First-principles data

Calculations on an Ag(111)/InTaO4(010) stack with r²SCAN+rVV10 with HSE06 band edges (remark: this method failed a lab check: a barrier's change between two metals on one substrate) yield an electron barrier of 2.02 eV and a hole barrier of 3.34 eV. Calculations on a TaS2(0001)/BaPdS2(110) stack, coincidence cell 2 with r²SCAN+rVV10 with HSE06 band edges (remark: this method failed a lab check: a barrier's change between two metals on one substrate) yield an electron barrier of 0.668 eV and a hole barrier of 0.534 eV. With r²SCAN+rVV10 with HSE06 band edges, we obtain for a MoP(10-10)/PtS(101) stack (remark: this method failed a lab check: a barrier's change between two metals on one substrate) an electron barrier of 0.619 eV and a hole barrier of 0.947 eV. Calculations on amorphous Hf0.8Al0.2O1.16N0.5 on 4H-SiC with r²SCAN with hybrid band edges (remark: a learned potential made the glass; this method failed a lab check: barrier for electrons) yield an electron barrier of 0.0600 eV. With r²SCAN with HSE06 band edges, we obtain for Y deposited on ZnTe(001) (remark: this method failed a lab check: a barrier's change between two contacts on one III–V crystal; this method failed a lab check: a barrier's change between two nitrides or other such compounds on Si or Ge) an electron barrier of 0.667 eV and a hole barrier of 1.29 eV. With r²SCAN+rVV10 with HSE06 band edges, we obtain for the Zr(0001)/1L PtSe2 junction (remark: the sheet didn't stay whole; this method failed a lab check: a barrier's change between two contacts, against spectra) an electron barrier of 1.24 eV and a hole barrier of 0.504 eV. With r²SCAN+rVV10 with HSE06 band edges, we obtain for Im-3m K(100) on P2/c GdTaO4(001) (remark: this method failed a lab check: a barrier's change between two metals on one substrate; 4f levels left out) an electron barrier of 0.387 eV and a hole barrier of 5.22 eV. Calculations on Sc deposited on GaSb(110) with r²SCAN with HSE06 band edges (remark: this method failed a lab check: a barrier's change between two contacts on one III–V crystal; this method failed a lab check: a barrier's change between two nitrides or other such compounds on Si or Ge) yield an electron barrier of 0.293 eV and a hole barrier of 0.244 eV. Calculations on Im-3m Ta(110) on I4/mmm Sr4P2O(101) with r²SCAN+rVV10 with HSE06 band edges (remark: this method failed a lab check: a barrier's change between two metals on one substrate) yield an electron barrier of -0.101 eV and a hole barrier of 2.01 eV. With r²SCAN+rVV10 with HSE06 band edges, we obtain for an Au(100)/ThOS(001) stack (remark: this method failed a lab check: a barrier's change between two metals on one substrate) an electron barrier of -0.0655 eV and a hole barrier of 1.91 eV. With r²SCAN with hybrid band edges, we obtain for amorphous Ta0.8Hf0.2O2.4 on GaN (remark: a learned potential made the glass; this method failed a lab check: barrier for electrons) an electron barrier of 1.30 eV. Calculations on the interface between In(101) and MgO(110) with r²SCAN+rVV10 with HSE06 band edges yield an electron barrier of 2.81 eV. Calculations on a NdGa2(10-11)/PdS2(001) stack with r²SCAN+rVV10 with HSE06 band edges (remark: this method failed a lab check: a barrier's change between two metals on one substrate; 4f levels left out) yield an electron barrier of 0.431 eV and a hole barrier of 0.475 eV. Calculations on Cr3Si deposited on GaSb(100) with r²SCAN with HSE06 band edges (remark: this method failed a lab check: a barrier's change between two contacts on one III–V crystal; this method failed a lab check: a barrier's change between two nitrides or other such compounds on Si or Ge) yield an electron barrier of 0.132 eV and a hole barrier of 0.405 eV. Calculations on a PtCoO2(0001)/trigonal SiO2(01-11) stack with r²SCAN+rVV10 with HSE06 band edges (remark: this method failed a lab check: a barrier's change between two metals on one substrate) yield an electron barrier of 3.51 eV and a hole barrier of 4.36 eV. Calculations on a Pd(111)/TeO2(101) stack with r²SCAN+rVV10 with HSE06 band edges (remark: this method failed a lab check: a barrier's change between two metals on one substrate) yield an electron barrier of 1.91 eV and a hole barrier of 2.21 eV.